First-principles data

With HSE06 on r²SCAN geometries, we obtain for a Zn atom (bonded to 4 O; 2.69 Å from the defect) at interstitial H (charge +1; as a hydroxyl; nearest metals Ga at 2.3 Å, In at 2.6 Å, Ga at 2.6 Å, Zn at 2.7 Å and Ga at 2.9 Å) in a-InGaZnO₄ (remark: such values missed their lab check; a learned potential made the glass; the sign means little, as η is near 1) a C_Q(⁶⁷Zn) of 21.4 MHz.